formula & symmetry & system & functional & remark & result \\
\hline
monoclinic La$_6$AuGa & C2/m, no. 12 & Li$_{\mathrm{Au}}$ defect, 1 out of 4 & r2SCAN+SOC & - & substitutional energy 1.58 eV \\
rhombohedral La$_6$RuIr$_2$Rh & R3, no. 146 & Hf$_{\mathrm{La}}$ defect (site 2 of 2), 1 out of 18 & r2SCAN & - & a-axis lattice constant 7.184 angstrom; c-axis lattice parameter 19.45 angstrom; average distance from the dopant site to its 4 nearest neighbors 2.662 angstrom; atomic volume change ΔΩ/Ω$_0$ -1.776 % \\
hexagonal Sr$_3$NBi & P6$_3$/mmc, no. 194 & (11$\bar{2}$0) face, t$_{film}$ = 14.5 Å & N12 & doubtful: it includes the strain energy of another functional's geometry & surface formation energy 0.62 J m-2 \\
trigonal CaAg$_2$S$_2$ & P$\bar{3}$m1, no. 164 & (11$\bar{2}$0) face, t$_{film}$ = 10.3 Å & TM & - & valence band maximum below the vacuum level 4.77 eV \\
tetragonal Sr$_3$SiO$_5$ & P4/ncc, no. 130 & In$_{\mathrm{Sr}}$ defect (6-fold site), 1 out of 12 & DD-RSH-CAM & doubtful & theoretical largest energy gap near the Fermi level 2.817 eV \\
hexagonal MgHf$_2$C & P6$_3$/mmc, no. 194 & Va$_{\mathrm{Hf}}^{0}$ defect, 32-atom simulation cell, with respect to the elemental phases & PBEsol & - & formation energy 4.46 eV \\
rhombohedral Yb$_3$Pd$_4$ & R$\bar{3}$, no. 148 & He$_{\mathrm{i}}^{0}$ defect, simulation box of 28 atoms & PBEsol & doubtful & DOS within ~0.4 eV of E$_F$ 6.570 states/eV per atom \\
orthorhombic Fe$_3$Al$_2$ & Fdd2, no. 43 & (100) face, t$_{film}$ = 4.3 Å & HSE06 & doubtful: the cell's symmetry or starting geometry may have kept it from a lower structure & net magnetic moment μ 1.70 Bohr magnetons per atom \\
Mo2AsP & P-6m2 & neutral P vacancy, 36-atom cell, from the pure elements & HSE06 & doubtful: it includes the strain energy of another functional's geometry & formation energy 4.19 eV \\
rhombohedral InGaSTe & R3m, no. 160 & - & LDA & doubtful: it includes the strain energy of another functional's geometry & heat of formation -0.44 eV per atom \\
monoclinic UOs$_2$Si$_2$ & C2/m, no. 12 & Va$_{\mathrm{Si}}^{0}$ defect, 30-atom simulation cell, with respect to the elemental phases & PBEsol & - & formation energy 3.86 eV \\
cubic Cu$_7$Si & Fm$\bar{3}$m, no. 225 & Va$_{\mathrm{Cu}}^{0}$ defect (next to 12 Cu), simulation box of 32 atoms & HSE06 & - & DOS within ~0.4 eV of E$_F$ 0.200 states/eV per atom \\